Simulation summary

AlBAs2 in #160, +3% uniaxial strain along [0001]
functional: PET-OMAD-S (machine-learned potential)
remark: without LO-TO splitting
highest phonon wavenumber at q = 0 (without LO–TO splitting): 594 cm⁻¹

cobalt monogermanide (CoGe) in #221
functional: DFT (r2SCAN)
remark: without LO-TO splitting
highest phonon wavenumber at q = 0 (without LO–TO splitting): 182 cm⁻¹

Al4AsSb3 in #121, +2.4% biaxial strain in the (001) plane, other dimensions held
functional: DFT-PBEsol
remark: without LO-TO splitting
highest phonon wavenumber at q = 0 (without LO–TO splitting): 328 cm⁻¹

Na4AsBr in I4/mmm, -3% biaxial strain in the (001) plane
functional: DFT-PBE
remark: doubtful; without LO-TO splitting
highest phonon wavenumber at q = 0 (without LO–TO splitting): 226 cm⁻¹